compound; space group; theory; calculated electronic band gap [eV]
VTaK2O6; Amm2, #38; DFT-PBEsol; 1.96